DFT results

| formula | symmetry | system | functional | strain energy per atom [meV/atom] | direction-averaged in-plane stress σ$_{ip}$ (positive for tension) [GPa] |
|---|---|---|---|---|---|
| rock-salt GeSe | Fm$\bar{3}$m | +3% biaxial strain in the (001) plane | DFT-PBEsol | 20.70 | 4.798 |